{"formula": "Zn3In2Ga4", "sg": "Fmmm", "xc": "r²SCAN", "mean Bader charge on zinc atoms [e]": -0.01, "mean Bader charge on indium atoms [e]": 0.19, "mean Bader charge on gallium atoms [e]": -0.08}
{"formula": "Sr2ZnTeS5", "sg": "Cmc21", "xc": "r²SCAN", "mean Bader charge on strontium atoms [e]": 1.56, "mean Bader charge on zinc atoms [e]": 0.92, "mean Bader charge on tellurium atoms [e]": 1.26, "mean Bader charge on sulfur atoms [e]": -1.06}
{"formula": "CrNbN", "sg": "P4/nmm", "xc": "r²SCAN", "D(EF) [per eV per atom]": 0.41}
{"formula": "CaThP2", "sg": "R-3m", "xc": "r2SCAN+rVV10", "bulk modulus [GPa]": 75}
{"formula": "Cu3Zn", "sg": "Imm2", "xc": "r²SCAN", "Cu 3d electron count per atom (filled states)": 9.8, "centroid of the occupied Cu 3d PDOS (EF = 0) [eV]": -3.16, "Zn 3d electron count per atom (filled states)": 10, "centroid of the occupied Zn 3d PDOS (EF = 0) [eV]": -7.77}
{"formula": "BaSnF6", "sg": "R-3", "xc": "HSE06", "computed direct band gap [eV]": 7.85, "computed band gap in the presence of spin-orbit coupling [eV]": 7.85, "computed smallest same-k valence-to-conduction gap with SOC [eV]": 7.85}
{"formula": "CdO", "sg": "I4/mcm", "xc": "r²SCAN", "minimum Cd–O interatomic distance [Å]": 2.19}
{"formula": "Y3ScGe2C", "sg": "Immm", "xc": "r²SCAN", "absolute value of eQV_zz/h at the germanium nucleus [MHz]": 22.1, "position of the highest-frequency peak in the germanium NQR spectrum [MHz]": 3.45, "Vzz at the C nucleus [×10²¹ V/m²]": 1.16, "η of the EFG at C": 0.08}
{"formula": "Ag5Sb", "sg": "P-62m", "xc": "r²SCAN", "ε″ (interband, 3 eV)": 7.6, "ε″ (interband, 5 eV)": 4.3}
{"formula": "ScPd9Bi2", "sg": "P4/mmm", "xc": "r²SCAN", "ε″ (interband, 3 eV)": 15, "ε″ (interband, 5 eV)": 7.2}
{"formula": "ScNiCu2", "sg": "I4/mmm", "xc": "r²SCAN", "remark": "metallic, and in good metals electrons carry most of the heat", "Pugh ratio (K/G)": 3.80, "longitudinal sound velocity vL [km s⁻¹]": 4.99, "speed of sound (transverse waves) [km s⁻¹]": 2.20, "mean sound velocity vm [km s⁻¹]": 2.49, "TD [K]": 313, "minimum lattice thermal conductivity κ_min [W/(m K)]": 0.94}
{"formula": "Rb3La2PuS6", "sg": "C2/m", "xc": "r2SCAN+rVV10", "CBM effective mass [m_e]": 33.00}